Computed values

Crystal, Space group, System, Theory, Remark, Result
chromium thiophosphate, "C2/m, No. 12", -, r2SCAN+rVV10, -, net magnetic moment μ 0.50 μB per atom
Ba5Mg, P4/mmm, "(110) surface, 9.2 Å film", DFT (PBEsol), -, surface energy γ 0.39 J/m^2
ZrCr₂Al₄, "I4/mmm, No. 139", "neutral Al-on-Cr antisite, 28-atom host supercell", OFR2, -, N(E) within ~0.4 eV of E_F 0.671 states/eV per atom
Cd₄Hg₃SeTe₆, "P1, No. 1", "neutral missing Te atom (site 1 of 6), 28-atom host supercell", evGW0@r2SCAN, -, calculated maximum gap around the Fermi energy 1.105 eV; calculated highest occupied to lowest unoccupied eigenvalue gap 1.105 eV
K₂AgAuS₂, "C2/m, No. 12", "(010) facet, t_film = 12.6 Å", HISS, doubtful: it includes the strain energy of another functional's geometry, surface energy γ 0.18 J/m^2
Mg3In2O6, R3m, "Pb substituting for In (5-fold site), 1 in 6", r2SCAN meta-GGA, "doubtful: the moment doesn't fit the electron count, so bands are partly filled on this k-mesh", total spin magnetic moment of the cell 0.875 μB; largest single-site spin moment (m_max) 0.170 μB
Hf₂InN, "R-3m, No. 166", "B atom occupying a N lattice site, 1/7 substitution", DFT-LDA, -, N(E) within ~0.4 eV of E_F 0.361 states/eV per atom
Rh₂Si, "Pnma, No. 62", "(100) facet, t_film = 10.7 Å", HSEsol, -, N(E) within ~0.2 eV of E_F 0.510 states/eV per atom
Zr₂FePd₉, "P4/mmm, No. 123", "neutral missing Pd atom (site 2 of 4), 24-atom host supercell", r2SCAN meta-GGA, -, N(E) within ~0.4 eV of E_F 0.337 states/eV per atom; spin polarization near E_F -24.98 %; total spin magnetic moment of the cell 8.746 μB; largest single-site spin moment (m_max) 3.676 μB
BaSr₂Bi₂, "P-3m1, No. 164", -, r2SCANh, doubtful: it includes the strain energy of another functional's geometry, enthalpy of mixing ΔH_mix from the P-3m1 end members Sr₃Bi₂ and Ba₃Bi₂ -15.88 meV atom⁻¹
Ba₃IrO₆, "C2/m, No. 12", -, DFT (PBEsol), not the ground state, lowest zone-center optical phonon frequency (negative if imaginary) 68.09 cm^-1
NaLiZnSe₂, "C2/m, No. 12", "(010) facet, t_film = 4.0 Å", HSE06 hybrid DFT, -, electron affinity (EA) 2.39 eV